Simulation summary

An O atom (of a hydroxyl; neighbours Zn at 1.97 Å (which has 4 O), Zn at 2.17 Å (4 O), In at 2.20 Å (5 O); H at 0.970 Å; 0.97 Å from the defect) at interstitial H (charge +1; as a hydroxyl; nearest metals Zn at 2.4 Å, In at 2.6 Å, Zn at 2.6 Å, Zn at 2.8 Å and In at 2.9 Å) in low-density amorphous InGaZnO4 (5.24 g/cm³) (broadening = 1 eV, energy calibrated to expt. ZnO peak) was studied in r²SCAN with a full core hole (remark: such values missed their lab check; a learned potential made the glass), where its onset energy of the oxygen K-edge NEXAFS spectrum at the 0.25 Mb level equals 533.66 eV, its O K-edge absorption centroid position in the 528–548 eV window equals 539.44 eV, its O K-edge XANES peak energy (peak 1 of 3) equals 536.1 eV, its photon energy of O K-edge absorption peak 2 of 3 equals 541.8 eV and its O K-edge absorption peak energy (3rd of 3 peaks) equals 546.8 eV.